Calculated properties

BiVO(PO4) [P-1] was studied in r²SCAN+U, where its formation energy equals -2.2 eV atom⁻¹.

Within r2SCAN, Ca₂Hf₃S₈ [C2/m, #12] is found to have a 44 component of the elastic stiffness tensor in Voigt notation of 33.0 GPa, a 55 component of the elastic stiffness tensor in Voigt notation of 26.6 GPa, a 66 component of the elastic stiffness tensor in Voigt notation of 12.0 GPa, a 15 component of the elastic stiffness tensor in Voigt notation of 3.3 GPa, a 25 component of the elastic stiffness tensor in Voigt notation of 2.5 GPa and a 35 component of the elastic stiffness tensor in Voigt notation of -8.7 GPa.